[HSE06 hybrid DFT] C (Fd-3m), Cd on C's site, charge +1, spin 3/2, about Td symmetry, nucleus: C with 4 C at 1.52 to 1.54 Å, 3.66 Å from the atom with the most spin, mean of 12 alike: ¹³C isotropic hyperfine parameter a_iso = 2.19 MHz, anisotropic ¹³C HFC A_aniso (A∥ = A_iso + 2A_aniso) = 0.58 MHz, Voronoi spin population of the atom = 0.010 electrons, l = 0 projected spin population in the atom's PAW sphere = 0.001 electrons, spin-up minus spin-down p occupation in the atom's PAW sphere = 0.007 electrons
[r2SCAN on HSE06 geometries] 4H-silicon carbide, F_{C}–Ti_{Si} complex, 4H polytype, charge 0, spin 1/2, on the hexagonal site of Si and the quasi-cubic site of C, about Cs symmetry, nucleus: C with 4 Si at 1.89 to 1.93 Å, 3.48 Å from the atom with the most spin, mean of 2 alike (remark: in a test radical the isotropic part was over 25% off the all-electron value): ¹³C isotropic hyperfine parameter a_iso = 33.0 MHz, anisotropic ¹³C HFC A_aniso (A∥ = A_iso + 2A_aniso) = 3.03 MHz